Calculated properties

decomposition of SiI3* into SiI2* and I* over the Mo/Si-terminated (110) facet of MoSi2 in its tetragonal phase by optB88-vdW//rev-vdW-DF2 (remark: the same calculation in rev-vdW-DF2 missed its lab check) → E_TS − E_IS, with the adsorbed reactant as initial state 0.26 eV
cubic BAs, Ni_B center, lowest-energy configuration for each charge state by HSE06 (remark: not checked against measurements) → formation energy relative to the unstrained crystal at -1.5% hydrostatic volume strain, charge -2, Fermi energy at the valence band edge 148 meV, formation energy relative to the unstrained crystal at +1.5% hydrostatic volume strain, charge -2, Fermi energy at the valence band edge -146 meV, change in defect formation energy at -1% strain under uniaxial stress along [110] for charge state -2, most favorable orientation, Fermi level at the VBM -96 meV, change in defect formation energy at +1% strain under uniaxial stress along [110] for charge state -2, most favorable orientation, Fermi level at the VBM -192 meV
cubic Al in #225, kink in the [011]-oriented step on the (100) surface, no reconstruction, (11 -2 1) vicinal surface with 10.4 Å wide terraces and a kink-kink distance of 8.5 Å, average for 7-fold coordinated Al atoms (neighbors within 3.41 Å) by PBEsol → atomic shift from the bulk-truncated position perpendicular to the vicinal plane (positive toward the vacuum) -0.07 Å, mean signed deviation of bond lengths from their bulk values -1.3 %
decomposition of surface-bound CH3CH2I to surface-bound CH2CH2I and H on Mo(110) with 10.7 coadsorbed O atoms per nm², surface cell area 1.12 nm² by harmonic transition-state theory on r²SCAN+rVV10//rev-vdW-DF2 (remark: the same calculation in rev-vdW-DF2 missed its lab check on clean surfaces' barriers; the layer rearranges into a higher form than its reference, and a lower one may exist; the layer rearranges into a lower form than its reference; the layer has a lower arrangement that the search missed; the barrier may be too high, as the path starts above the reactants' lowest state; further bonds break past the saddle) → base-10 logarithm of the per-site reverse rate constant in s⁻¹ at 300 °C and unit coverages 4.8
first transition state in the aqueous cleavage of the Si-F bond of Si(OH)3-F by water, 6 further explicit waters, in pure water, associative path; at this point: Si-O forms by ωB97M-V/SMD//B3LYP-D4 → Si–F(leaving group) Wiberg bond index 0.55, q_IAO(central Si) 1.95 e, IAO partial charge of the leaving fluorine atom -0.63 e, Wiberg bond order of the Si–O bond being formed 0.25
reactant complex of the gas-phase protolysis Pt(CH3)CpCl2 + HCl → PtCpCl3 + CH4, S = 0 by ωB97M-V//ωB97X-D3(BJ) (remark: not checked against measurements) → 298 K enthalpy referenced to the isolated reactants -31.7 kJ/mol
bare monoclinic ZrO2(001) substrate, ordered monolayer of the thiol C6H6S (R-SH → RS* + H*, R = phenyl, H* on a surface anion) by r²SCAN+rVV10 on rev-vdW-DF2 geometries (remark: not checked against measurements; the surface may rebuild to a lower form; a small difference, which magnifies errors) → differential reaction energy per molecule from 2.48 to 3.73 molecules/nm² (negative = favorable) -1.4 eV
3C-GaP, Os_Ga center, charge +1, atom: P with 1 Os at 2.27 Å and 3 Ga at 2.41 Å, 2.3 Å from the defect by r²SCAN ΔSCF (remark: such values missed their lab check, which had only other elements; one k-point can split like atoms by about 0.3 eV) → ΔE_B(P 2p) relative to the perfect crystal 0.61 eV, P 2p initial-state CLS vs. defect-free bulk 0.72 eV, final-state relaxation contribution to the P 2p BE shift from the perfect-lattice value -0.11 eV
α-Al2O3(0001) (initially bare) modified by replacing O with 2 F, 7.3 nm⁻², recoil ejection of AlF from the surface, outward-normal kick to the whole AlF group incl. shared ligands, 2 Al-O, 3 Al-F and 1 F-Al bonds to the surface, Al 1.30 Å below the highest atom, 1.37 nm² cell, 0 K, one trajectory, 8.921 eV recoil, departing fragment = kicked atoms plus ligands that stayed on them, minus any that broke away by r²SCAN molecular dynamics (remark: may be off, as the trajectory didn't conserve energy well) → KE_⊥ of the departing fragment at 8.88 fs 6.96 eV, KE_⊥ of the departing fragment at 19.06 fs 4.78 eV, KE_⊥ of the departing fragment at 31.86 fs 3.09 eV, KE_⊥ of the departing fragment at 47.88 fs 1.88 eV, KE_⊥ of the departing fragment at 64.65 fs 1.84 eV, KE_⊥ of the departing fragment at 84.25 fs 1.27 eV
Pca2_1 Hf0.5Zr0.5O2:(La,Gd) with 6.25% La and 6.25% Gd on the cation sublattice and 3.12% charge-compensating V_O on the O sublattice, unstressed, one Hf14Zr14La2Gd2O62 special quasi-random structure, single-domain, long axis labelled 1, positive 3 along the polarization relative to the fluorite parent phase by r²SCAN+rVV10 → electronic (clamped-ion) part of the piezoelectric coefficient e33 0.50 C/m2, relaxed-ion minus clamped-ion piezoelectric constant e33 -1.51 C/m2, C33 (clamped-ion) 412 GPa
bare Cu(111), one impact of a neutral 25 eV F atom, incident along the normal, on a line that passes 0.71 Å from Cu at the top and 1.90 Å from Cu at the top, slab at 0 K, depths below the host's highest atom, negative above it by r²SCAN molecular dynamics (remark: one trajectory, not a mean) → lattice kinetic energy of the slab at time 0.5 fs 0.00 eV, lattice kinetic energy of the slab at time 4.3 fs 0.00 eV, lattice kinetic energy of the slab at time 8 fs 0.00 eV, lattice kinetic energy of the slab at time 12.1 fs 1.13 eV, lattice kinetic energy of the slab at time 12.8 fs 2.29 eV, lattice kinetic energy of the slab at time 17.7 fs 9.93 eV
low-density amorphous InGaZnO4 (5.24 g/cm³), Zn atom (neighbours O at 1.94, 1.98, 2.00 and 2.09 Å; nearest metal Zn at 3.26 Å; 4.59 Å from the defect) at an O vacancy holding one H (charge 0; as H on metal; the missing O was bonded to 2 Ga and 1 Zn; nearest metals Ga at 2.1 Å, Ga at 2.5 Å, Zn at 2.7 Å, Ga at 3.4 Å and In at 3.4 Å) by LAK on r²SCAN geometries (remark: not checked against measurements; a learned potential made the glass; the isotropic part lacks core polarization; this form is never the stable one in HSE06) → zinc-67 isotropic hyperfine constant 14.8 MHz, zinc-67 principal hyperfine parameter A of smallest magnitude 13.8 MHz, intermediate-magnitude ⁶⁷Zn A-tensor principal component 14.0 MHz, principal value of A(⁶⁷Zn) with the largest magnitude 16.7 MHz
monoclinic HfO2 in #14, (Y_Hf + Sc_Hf) complex, charge -1, spin 1/2, about C1 symmetry, nucleus: O with 3 Hf at 2.04 to 2.18 Å, 2.7 Å from the atom with the most spin by DD-PBE0 on HSE06 geometries (remark: this charge is never the stable one; the sign means little, as η is near 1) → ¹⁷O quadrupole coupling constant -1.53 MHz
amorphous SiO2 at a free-OH density of 1.4 nm⁻², ligand transfer O* + COF2 → O-COF* + F*, which hands F to a top Si atom (originally bonded to 4 O), 1.45 nm² surface cell by r²SCAN+rVV10 (remark: one patch of a glass that a learned potential made; the site is in a strained three-membered ring; the surface is metastable, as it has a lower form) → q_Bader(Si, reacting atom) at the TS 3.34 e, q_Bader(O, reacting atom) at the TS -1.45 e, q_Bader(C, reacting atom) at the TS 2.30 e, q_Bader(F, reacting atom) at the TS -0.67 e
atomic layer deposition (thermal) of nickel on Ni(111) from Ni(tmeda)Cl2 and then SiH4, doses: 10 Pa for 2 s then 100 Pa for 10 s, with 5 s purges, tmeda: tetramethylethylenediamine by a mean-field microkinetic model on r²SCAN+rVV10//rev-vdW-DF2 (worse than guessing on published processes) (remark: this model missed its lab check; the model has no sink for the precursor's carbon, so any that stays limits growth; some by-products' volatility is assumed; the precursor may be bound too weakly, as this method favours another spin; no growth of Ni, with solid Si favoured; that may be false, as this functional puts deposition too far uphill) → net per-cycle Ni growth at 100 °C 0.00 atoms/nm², net per-cycle Ni growth at 200 °C 0.00 atoms/nm²
O diffusion in Rh (bulk) by PBEsol (remark: the same calculation in r2SCAN missed its lab check) → diffusion activation energy Q, including any defect formation 1.48 eV
hydroxyl-covered hexagonal La2O3(0001) bearing 10.0 OH groups per square nanometer, surface O atom (bonded to H and 2 La, and to Al of the adsorbate; 0.2 Å above the adsorbate-free surface's top heavy atom) beside the adsorbed product of the step O-AlMeCl* + H2O → O-AlCl(OH)* + CH4 (earlier: AlMe2Cl monomer binds at O-H and loses Me as CH4), at a coverage of 0.83/nm² by PBEsol ΔSCF on r²SCAN+rVV10 geometries (remark: its lab check passed, but had no case like this; one of several forms of this termination; the surface is metastable, as it has a lower form; the substrate's O line converged slowly; the product may have lower forms; a little less sure, as it converged slowly) → O 1s chemical shift referenced to the substrate's own O 1s line 3.35 eV
zincite (ZnO), (S_O + Li_Zn) complex, charge 0, spin 1/2, about Cs symmetry, nucleus: O with 1 Li at 1.87 Å and 3 Zn at 1.94 to 1.95 Å, 3.19 Å from the atom with the most spin, mean of 2 alike by r²SCAN on HSE06 geometries (remark: this charge is never the stable one; in a test radical the isotropic part was over 25% off the all-electron value) → isotropic ¹⁷O hyperfine constant A_iso -10.6 MHz, anisotropic part b of the ¹⁷O hyperfine interaction (A∥ = a_iso + 2b) -9.20 MHz
the first transition state in the aqueous oxidation of the Si-Si bond of Si(SiH3)2F-SiH3 (a cluster model of silicon) by H2O2 with HF, 3 further explicit waters, etchant at 1 mol/L, its parts already together, multistep oxidation; at this point: Si-O forms and H transfer by B3LYP-D4/C-PCM → d(Si–Si) for the bond to the leaving group 2.350 Å, imaginary frequency (absolute value) 237 1/cm, bond-forming Si–O distance 2.078 Å, attack angle relative to the bond to the leaving group 87 deg
reaction ScCp2Cl* → ScCpCl* + (Cp)* on Al/Sc-terminated Al3Sc(111) precovered with 10.3 H per nm², surface cell area 2.03 nm² by optB88-vdW//rev-vdW-DF2 (remark: the same calculation in rev-vdW-DF2 missed its lab check on clean surfaces' barriers; DFT didn't follow the whole path) → E_TS − E_IS, with the adsorbed reactant as initial state 1.00 eV
amorphous 2:1:3 indium-gallium-zinc oxide, O atom (bonded to 4 In and 1 Zn; to 3 In and 1 Zn without the defect; 3.46 Å from the defect) at an O vacancy holding one H (charge -1; as H on metal; the missing O was bonded to 2 In and 2 Zn; nearest metals In at 1.4 Å, In at 2.3 Å, Zn at 2.4 Å, Zn at 3.1 Å and Zn at 3.1 Å) by r2SCAN (remark: not checked against measurements; a learned potential made the glass; it may ionize in a larger cell; metals trap two of the electrons, and in HSE06 such forms are almost never as stable as charge +1; without the cell's charged background, about 0.2 eV higher per unit of positive charge; with the core hole its sign may differ) → initial-state O 1s binding energy relative to the average for oxygen in the defect-free film -0.25 eV, O 1s binding energy shift without final-state effects, relative to the same atom in the absence of the defect -0.19 eV
amorphous Al2O3 on amorphous In3GaZn2O8, Ga atom (bonded to 4 O at 1.85 to 1.92 Å; 2.8 Å from the defect's centre; 1.2 Å into the amorphous In3GaZn2O8 from the interface) at an O vacancy with added H (charge +1; 0.8 Å into the amorphous In3GaZn2O8 from the interface) in a stack by PBEsol ΔSCF on HSE06 geometries (remark: atoms' shifts narrowly missed their lab check; one small model of the interface) → Ga 2p binding energy shift relative to the average inside the defect-free amorphous In3GaZn2O8 0.73 eV, initial-state component of the Ga 2p binding-energy shift, referenced to the average peak position inside the pristine a-In3GaZn2O8 0.74 eV, screening contribution to the Ga 2p binding-energy shift with respect to the average inside the a-In3GaZn2O8 without the defect -0.01 eV
the aqueous cleavage of the Si-O bond of Si(OSiH3)(OH)2-OSiH3 (a cluster model of SiO2) by F⁻, 6 further explicit waters, etchant at 1 mol/L, associative path by r²SCAN-D4/SMD//B3LYP-D4 (remark: this method missed its lab check) → Gibbs free energy barrier at 25 °C (largest rise from the reactants or any preceding minimum) 52.2 kJ/mol, common logarithm of the transition-state theory (TST) rate per bond per second in 1 molar etchant at 25 °C 3.7
aqueous conversion of [Cr(C2H6NO)(H2O)4]²⁺ (octahedral, quartet, ligand bound by 1 alcohol O and 1 amine N) to [Cr(C2H7NO)(OH)(H2O)3]²⁺ (octahedral, quartet, ligand bound by 1 alcohol OH and 1 amine N, protonated at coordinated alcohol O), balanced by liquid water; ligand, in any protonation state: ethanolamine by r²SCAN-D4/SMD//B3LYP-D4 with no outer waters (remark: not checked against measurements) → standard ΔG at 25 °C 8.6 kJ/mol
hexagonal BN, (Be_B + Be_B) complex, at the measured lattice, charge 0, spin 1, about C1 symmetry, nucleus: Be with 3 N at 1.55 to 1.59 Å, part of the defect, 1.59 Å from the atom with the most spin by HSE06 → ⁹Be Fermi contact parameter 2.46 MHz, dipolar hyperfine coupling constant T of ⁹Be (A∥ = a_iso + 2T) -0.86 MHz, beryllium-9 nuclear quadrupole coupling constant (NQCC) 2.40 MHz, electric field gradient asymmetry parameter 0.29, net spin within the atom's Voronoi cell 0.015 electrons, atomic s spin population ρ_s (PAW sphere) -0.003 electrons
a-Ga2O3, O atom (bonded to 3 Ga; 2.60 Å from the defect) at interstitial H (charge -1; as a hydroxyl; nearest metals Ga at 2.5 Å, Ga at 2.5 Å, Ga at 2.7 Å, Ga at 2.9 Å and Ga at 3.1 Å) by r2SCAN (remark: not checked against measurements; a learned potential made the glass; metals trap two of the electrons; without the cell's charged background, about 0.2 eV higher per unit of positive charge; with the core hole its sign may differ) → initial-state O 1s binding energy relative to the average for oxygen in the defect-free film -0.37 eV, O 1s binding energy shift without final-state effects, relative to the same atom in the absence of the defect -0.32 eV
amorphous 3:2:1 indium-gallium-zinc oxide, O atom (bonded to 2 In and 2 Ga; 2.53 Å from the defect) at an O vacancy holding one H (charge -1; as H on metal; the missing O was bonded to 2 In and 2 Ga; nearest metals Ga at 1.6 Å, Ga at 1.7 Å, In at 2.5 Å, In at 2.9 Å and In at 3.5 Å) by LAK on r²SCAN geometries (remark: such values missed their lab check; a learned potential made the glass; metals trap two of the electrons, and in HSE06 such forms are almost never as stable as charge +1; includes a lasting rearrangement of the glass) → ¹⁷O QCC (C_Q) 3.56 MHz
gas-phase ligand exchange Ni(Me-amd)2 + AlH3 → NiH(Me-amd) + AlH2(Me-amd), Me-amd: N,N'-dimethylacetamidinate by ωB97M-V//ωB97X-D3(BJ) (remark: not checked against measurements; spin-contaminated) → ΔH_TS (298 K, singlet, step 1 of 2, vs. separated reactants) -136.6 kJ/mol
oxygen vacancy with an added hydrogen atom near the interface of amorphous HfO2 deposited on monolayer WS2, within non-crystalline HfO2, 1.1 Å from interface no. 1 by HISS (remark: one site in one model; the defect moves or rebonds away from this site; a lower structure may be missing; the passivant doesn't stay bonded at the defect; includes a wider rearrangement of the stack; not checked against measurements) → ΔE of passivation with a H2 molecular reference at E_F = E_midgap(1L WS2), negative = exothermic -0.93 eV
CH3C(CH3)CH3* → CH3C(CH2)CH3* + H* on N-precovered, Si-terminated tetragonal WSi2(112) (7.2 N/nm²), surface cell area 1.24 nm² by rev-vdW-DF2 (remark: not checked against measurements; the surface itself rearranges) → energy change of the surface reaction, each species adsorbed on its own 0.32 eV
β-Si3N4(0001) (NH2: 6.0 nm⁻², NH: 6.0 nm⁻²), band of the N-H stretch of weakly hydrogen-bonded NH2 bonded to Hf and Si (mixed with the antisymmetric N-H stretch of hydrogen-bonded NH2 bonded to Hf and Si; the higher in wavenumber of 2 such; one mode per cell) at the reacting site after the step N-H* + HfI4 → N-HfI3* + HI, cell area 1.5 nm² by PBEsol (remark: not checked against measurements; the product may have lower forms; rough, from few k-points) → IR intensity per cell summed over both in-plane directions 89 km/mol
Si vacancy with added 3 H near the interface of pseudomorphic Si0.75Ge0.25 on Si(001), located in Si0.75Ge0.25, interface 1 at a distance of 3.4 Å by r2SCAN (remark: one site in one model; a nearby site is lower; a lower state of another sort isn't counted; not checked against measurements) → binding energy (positive if bound) relative to 3 separate atoms of interstitial H 8.3 Å into the Si0.75Ge0.25 (Fermi level at the VBM of Si0.75Ge0.25) 5.74 eV